Simulation summary

Compound & Symmetry & System & Method & Result \\
\hline
monoclinic Pt₃Si & - & Al on the Si site, 1 in 8 & vdW-DF3-opt1 & electronic DOS in a window of about ±0.4 eV centered on the Fermi energy 0.376 states/eV per atom \\
NiSe & P63/m & (0001) surface, 7.5 Å film & r2SCAN+rVV10 & work function φ 4.9 eV \\
Zr₃SSe₅ & P3m1 & Sn on the Zr site (site 1 of 3), 1 in 12 & r2SCAN+rVV10 & substitution energy E_sub 4.1 eV \\
NbMo₃Se₄Te₄ & P3m1 & In on the Mo site (next to 6 Se), 1 in 9 & r2SCAN+rVV10 & lattice constant a 3.512 Å; lattice parameter c 26.91 Å; avg. dopant–NN distance (6 neighbors) 2.784 Å; change in cell volume per atom 2.248 % \\